Calculations on Hf2NbS3Te3 (P3m1) (-1% biaxial strain in the (0001) plane) with r2SCAN+D3(BJ) yield a mean atomic volume of 24.6 Å3/atom.